{"formula": "Cp adsorbed on Co/Si-terminated CoSi(100)", "xc": "rev-vdW-DF2", "remark": "this method missed its lab check", "formation energy with CH4(g) and H2(g) as reference states [eV]": 4.79}
{"formula": "NH2 on clean Si(100)-p(2×2) with buckled dimers", "case": "coverage 0.85 per nm², intact", "xc": "HSE06-D3//r2SCAN+rVV10", "remark": "the same calculation in r2SCAN+rVV10 missed its lab check", "adsorption energy (negative if bound) [eV]": -3.72}
{"formula": "baddeleyite-type HfO2", "case": "defect pair of hydrogen at an interstitial site and a niobium dopant on a hafnium site (H_{i}–Nb_{Hf}), charge +1, C1 symmetry, atom: the defect's H, with 1 O and 1 Nb as neighbours", "xc": "r²SCAN", "bond angle θ(O-H-Nb) [deg]": 66, "H···O distance to the nearest acceptor that the O–H bond points toward [Å]": 1.92, "D···A distance (O–H···O, nearest acceptor faced by the bond) [Å]": 2.59, "O-H···O angle to the nearest acceptor that the O-H bond points toward [deg]": 123}
{"formula": "In-Ga-Zn oxide (amorphous, 1:3:2 metal atomic ratio)", "case": "O atom (bonded to 3 Ga; 2.91 Å from the defect) at an O vacancy (charge +2; the missing O was bonded to 3 Ga; nearest metals Ga at 2.3 Å, Ga at 2.6 Å, Ga at 2.8 Å, Ga at 2.8 Å and Zn at 2.9 Å)", "xc": "LAK on r2SCAN geometries", "remark": "such values missed their lab check; a learned potential made the glass", "nuclear quadrupole coupling constant C_Q of ¹⁷O [MHz]": 6.54}
{"formula": "Si vacancy on Ni/Si-terminated fluorite NiSi2(110)", "case": "ideal cut", "xc": "RPBE + transition-state theory with r2SCAN vibrations", "remark": "the same calculation in r2SCAN missed its lab check on pure metals' adatoms; this ideal face wouldn't be stable in equilibrium", "log10[Dd (cm²/s)] along [-110] at T = 300 °C": -9.3}
{"formula": "gas-phase reaction SiCl3OC(CH3)(CHC(CH3)(O)) → CH3CCC(CH3)O + SiCl3OH", "xc": "rev-vdW-DF2//PBE0-D3(BJ)", "remark": "the same calculation in ωB97M-V missed its lab check on main-group barriers", "activation enthalpy of an individual reaction step at 298 K [kJ mol⁻¹]": 286.2}
{"formula": "monoclinic (P21/c) HfO2 with Sc on 6.25% of the cation sites and compensating vacancies on 1.56% of the O sites", "case": "clamped to the polar phase's (001) plane at -1% biaxial strain, in its own lowest orientation, one quasi-random Hf30Sc2O63 cell", "xc": "r2SCAN+rVV10", "monoclinic cell angle [deg]": 98.4, "volume per cation [Å3]": 33.63, "in-plane film stress, averaged over the two in-plane directions (tensile > 0) [GPa]": -5.3}
{"formula": "4H-SiC", "case": "defect pair of a phosphorus dopant on a carbon site and a fluorine dopant on a carbon site (P_{C}–F_{C}), 4H polytype, charge 0, on the C site with 4 Si at 1.89 Å, atom: P with 4 Si at 2.15 to 2.27 Å, part of the defect", "xc": "PBEsol ΔSCF on r2SCAN geometries", "remark": "such values missed their lab check, which had only other elements", "P 2p BE shift referenced to the phosphorus-on-silicon defect with charge +1 [eV]": -3.51}
{"formula": "O_N in an amorphous-ZrO2 stack with TiN(001) electrodes on both sides", "case": "in the electrode's outer plane at interface 1, at a site bonded to 5 Ti, 8.6×10¹³ per cm²", "xc": "r²SCAN", "remark": "one site in one model", "nearest-neighbour distance of the O atom (O–Ti) [Å]": 2.13, "Q_Bader(O) [e]": -1.41}
{"formula": "gas-phase protolysis Pt(MeCp)(CH3)3 + N2H4 → Pt(NH2NH)(CH3)3 + MeCpH", "case": "MeCpH: 1-methylcyclopentadiene", "xc": "PW6B95-D3(BJ)//ωB97X-D3(BJ)", "remark": "the same calculation in ωB97M-V missed its lab check on activation energies; the saddle lies below the separated products", "enthalpy barrier at 298 K with respect to the free reactants on the singlet potential energy surface [kJ mol⁻¹]": 108.8}
{"formula": "surface decomposition of SiF4* to SiF3* + F* on the Si termination of Mo3Si(110)", "xc": "RPBE//rev-vdW-DF2", "TS energy vs. gas-phase reactant [eV]": 1.15}
{"formula": "amorphous oxide of In and Zn in the atomic ratio 1:5", "case": "O atom (bonded to 1 In and 4 Zn; to 1 In and 3 Zn without the defect; 3.99 Å from the defect) at interstitial H (charge -1; as H on metal; nearest metals Zn at 1.6 Å, Zn at 1.9 Å, Zn at 2.4 Å, Zn at 2.4 Å and Zn at 2.9 Å)", "xc": "r²SCAN", "remark": "such values missed their lab check; a learned potential made the glass; usually not the lowest form at this charge", "nuclear quadrupole coupling constant C_Q of ¹⁷O [MHz]": 2.17, "quadrupolar asymmetry parameter ηQ": 0.26}
{"formula": "amorphous In-Ga-Zn oxide (In:Ga:Zn = 5:1:6)", "case": "O atom (bonded to 1 In and 3 Zn; 2.74 Å from the defect) at interstitial H (charge -1; as a hydroxyl; nearest metals Zn at 2.4 Å, Zn at 2.5 Å, Zn at 2.5 Å, Ga at 2.7 Å and In at 2.8 Å)", "xc": "HSE06 on r2SCAN geometries", "remark": "such values missed their lab check; a learned potential made the glass; it may ionize in a larger cell; metals trap two of the electrons, and in HSE06 such forms are almost never as stable as charge +1; includes a lasting rearrangement of the glass", "nuclear quadrupole coupling constant C_Q of ¹⁷O [MHz]": -2.17}
{"formula": "reaction of Al(CH3CH(CH2)CH3)3* with TiBr4* to form Al(CH3CH(CH2)CH3)3Br* and TiBr3* on Al-terminated Al3Ti(110)", "xc": "optB88-vdW//rev-vdW-DF2", "remark": "the same calculation in rev-vdW-DF2 missed its lab check; the program warned about an electronic state", "barrier height from the separately adsorbed reactants [eV]": 0.44}
{"formula": "amorphous Al2O3 with 7.2 OH per nm²", "case": "reaction O-H* + SiMe2(C2H4CF3)(NMe2) → O-SiMe2(C2H4CF3)* + HNMe2 (SiMe2(C2H4CF3)(NMe2) = (dimethylamino)dimethyl(3,3,3-trifluoropropyl)silane), 1.11 nm² cell, gas at 10 Pa", "xc": "transition-state theory on r2SCAN+rVV10", "remark": "this method missed its lab check on sticking probabilities; a higher saddle may lie on the way; one patch of a glass that a learned potential made; the saddle covers only part of the step; the slab has a lower form", "log10(net TOF / s⁻¹) at 150 °C, without competing reactions": 0.6, "log10(net TOF / s⁻¹) at 250 °C, without competing reactions": -0.6, "log10(net TOF / s⁻¹) at 350 °C, without competing reactions": -1.4, "log10(net TOF / s⁻¹) at 450 °C, without competing reactions": -2.0}
{"formula": "gas-phase reaction Al(CH3CH(CH2)CH3)2(CH3O) → Al(CH3CH(CH2)CH3)(CH3O)(CH3) + CH3CHCH2", "xc": "PBE0-D3(BJ)", "remark": "the same calculation in ωB97M-V missed its lab check", "ΔrH(298 K) [kJ mol⁻¹]": 87.5, "ΔS_reaction (T = 298 K, P = 1 bar) [J/(mol K)]": 191}